Calculated properties

[r²SCAN] amorphous gallium-zinc oxide (5:1 Ga:Zn), O atom (bonded to 3 Ga at 1.82 to 1.97 Å), sample 7, generated by quenching, no defect introduced (remark: such values missed their lab check; a learned potential made the glass): ¹⁷O NMR quadrupolar coupling parameter C_Q = 5.75 MHz, asymmetry parameter η of the electric field gradient tensor = 0.53